Simulation summary

Formula	Symmetry	Method	Result
Al4Sb3As	P-43m	PBEsol	crystallographic density D_x 4.117 g/cm^3; mean nearest-neighbor separation 2.567 angstrom; length of lattice vector a 6.047 angstrom; mean bond length at the Al site for 4-fold coordination 2.620 angstrom
Cs1 F6 Hg1 Mn1 Rb1	No. 216	PBEsol	crystallographic density D_x 4.940 g/cm^3; mean nearest-neighbor separation 2.218 angstrom; length of lattice vector a 9.246 angstrom; mean bond length at the Rb site for 12-fold coordination 3.305 angstrom; mean bond length at the Cs site for 12-fold coordination 3.305 angstrom
ordered Cs0.5Rb0.5GeCl3	No. 6	PBEsol	crystallographic density D_x 3.069 g/cm^3; mean nearest-neighbor separation 2.542 angstrom; length of lattice vector a 5.830 angstrom; lattice constant b 7.013 angstrom; conventional-cell β 106.4 deg; mean bond length at the Rb site for 10-fold coordination 3.513 angstrom
K3 Na1 O6 Se1 Te1	No. 143	PBEsol	crystallographic density D_x 3.465 g/cm^3; mean nearest-neighbor separation 2.082 angstrom; length of lattice vector a 6.051 angstrom; c-axis length 6.693 angstrom; mean bond length at the Te site for 3-fold coordination 1.877 angstrom; mean bond length at the Se site for 3-fold coordination 1.720 angstrom
Cr1 Te6 V3	No. 148	PBE	crystallographic density D_x 6.430 g/cm^3; mean nearest-neighbor separation 2.748 angstrom; length of lattice vector a 6.860 angstrom; c-axis length 18.45 angstrom; mean bond length at the V site for 6-fold coordination 2.765 angstrom; mean bond length at the Cr site for 6-fold coordination 2.741 angstrom
Ta3MoGe4Si4	I4mm	PBE	crystallographic density D_x 9.409 g/cm^3; mean nearest-neighbor separation 2.707 angstrom; length of lattice vector a 4.709 angstrom; c-axis length 16.58 angstrom; mean bond length at the Ta site for 10-fold coordination 2.738 angstrom; mean bond length at the Mo site for 10-fold coordination 2.723 angstrom
Be9 Ga2 Mg1	No. 189	PBEsol	crystallographic density D_x 3.061 g/cm^3; mean nearest-neighbor separation 2.296 angstrom; length of lattice vector a 4.215 angstrom; c-axis length 8.632 angstrom; mean bond length at the Mg site for 12-fold coordination 2.676 angstrom; mean bond length at the Ga site for 12-fold coordination 2.677 angstrom
La1 Lu1 O6 Y2	No. 8	PBE	crystallographic density D_x 6.841 g/cm^3; mean nearest-neighbor separation 2.254 angstrom; length of lattice vector a 13.44 angstrom; lattice constant b 3.631 angstrom; c-axis length 6.590 angstrom; conventional-cell β 117.4 deg
Bi1 Li4 Mg3	No. 229	PBE	crystallographic density D_x 3.138 g/cm^3; mean nearest-neighbor separation 2.985 angstrom; length of lattice vector a 6.895 angstrom; mean bond length at the Bi site for 12-fold coordination 3.139 angstrom; mean bond length at the Mg site for 12-fold coordination 3.139 angstrom
Fe1 Ge2 O6 Ta1	No. 225	PBE	crystallographic density D_x 6.892 g/cm^3; mean nearest-neighbor separation 2.062 angstrom; length of lattice vector a 7.723 angstrom; mean bond length at the Ge site for 12-fold coordination 2.731 angstrom
Ta3Nb4W	Pmmm	r²SCAN	crystallographic density D_x 12.86 g/cm^3; mean nearest-neighbor separation 2.823 angstrom; length of lattice vector a 3.278 angstrom; lattice constant b 4.655 angstrom; c-axis length 9.292 angstrom; mean bond length at the W site for 8-fold coordination 2.823 angstrom
Ti2TaNbO8	Immm	PBEsol	crystallographic density D_x 6.225 g/cm^3; mean nearest-neighbor separation 1.989 angstrom; length of lattice vector a 5.950 angstrom; lattice constant b 6.615 angstrom; c-axis length 6.744 angstrom; mean bond length at the Ta site for 6-fold coordination 2.008 angstrom
Al3BAs4	P-43m	PBEsol	crystallographic density D_x 3.981 g/cm^3; mean nearest-neighbor separation 2.262 angstrom; length of lattice vector a 5.466 angstrom; mean bond length at the B site for 4-fold coordination 2.150 angstrom; mean bond length at the Al site for 4-fold coordination 2.447 angstrom
Al1 B5 N6	No. 189	rVV10	crystallographic density D_x 2.320 g/cm^3; mean nearest-neighbor separation 1.493 angstrom; length of lattice vector a 4.545 angstrom; c-axis length 6.604 angstrom; mean bond length at the B site for 3-fold coordination 1.477 angstrom; mean bond length at the Al site for 3-fold coordination 1.733 angstrom
As3 Cd3 Hg1 Rb1	No. 25	PBE	crystallographic density D_x 6.241 g/cm^3; mean nearest-neighbor separation 2.894 angstrom; length of lattice vector a 4.590 angstrom; lattice constant b 4.601 angstrom; c-axis length 10.69 angstrom; mean bond length at the Hg site for 5-fold coordination 2.934 angstrom
Zr2WMoAl12	Pmmm	PBEsol	crystallographic density D_x 5.116 g/cm^3; mean nearest-neighbor separation 2.723 angstrom; length of lattice vector a 3.853 angstrom; lattice constant b 7.702 angstrom; c-axis length 8.599 angstrom; mean bond length at the Zr site for 12-fold coordination 2.864 angstrom
B1 Ga1 N1 Sb1	No. 31	r²SCAN	crystallographic density D_x 6.052 g/cm^3; mean nearest-neighbor separation 1.852 angstrom; length of lattice vector a 3.474 angstrom; lattice constant b 5.966 angstrom; c-axis length 5.727 angstrom; mean bond length at the Sb site for 3-fold coordination 2.266 angstrom
Ta2Nb2MoWP6	Amm2	r²SCAN	crystallographic density D_x 9.119 g/cm^3; mean nearest-neighbor separation 2.491 angstrom; length of lattice vector a 6.528 angstrom; lattice constant b 3.292 angstrom; c-axis length 17.17 angstrom; mean bond length at the Mo site for 6-fold coordination 2.478 angstrom
ordered K2Sn0.75Si0.25O3	No. 6	PBEsol	crystallographic density D_x 3.711 g/cm^3; mean nearest-neighbor separation 2.150 angstrom; length of lattice vector a 5.582 angstrom; lattice constant b 10.20 angstrom; c-axis length 6.988 angstrom; conventional-cell β 90.25 deg
Al8 Co1 Cu2 Ru1	No. 139	PBEsol	crystallographic density D_x 4.399 g/cm^3; mean nearest-neighbor separation 2.462 angstrom; length of lattice vector a 5.948 angstrom; c-axis length 10.73 angstrom; mean bond length at the Ru site for 10-fold coordination 2.542 angstrom; mean bond length at the Co site for 10-fold coordination 2.496 angstrom
N3 Nb2 P1 Ta2	No. 5	PBEsol	crystallographic density D_x 10.80 g/cm^3; mean nearest-neighbor separation 2.258 angstrom; length of lattice vector a 4.236 angstrom; lattice constant b 10.61 angstrom; c-axis length 4.247 angstrom; conventional-cell β 91.84 deg
Cd2 Hg3 Te6 Zn1	No. 1	r²SCAN	crystallographic density D_x 6.707 g/cm^3; mean nearest-neighbor separation 2.761 angstrom; length of lattice vector a 7.528 angstrom; lattice constant b 7.933 angstrom; c-axis length 7.933 angstrom; mean bond length at the Zn site for 4-fold coordination 2.662 angstrom
C1 Ge1 Si2	No. 115	PBEsol	crystallographic density D_x 3.925 g/cm^3; mean nearest-neighbor separation 2.059 angstrom; mean bond length at the Ge site for 4-fold coordination 2.316 angstrom; mean bond length at the C site for 4-fold coordination 1.974 angstrom
B3 Fe1 Ni2	No. 12	PBE	crystallographic density D_x 7.111 g/cm^3; mean nearest-neighbor separation 1.957 angstrom; length of lattice vector a 7.349 angstrom; lattice constant b 2.889 angstrom; c-axis length 9.049 angstrom; conventional-cell β 90.01 deg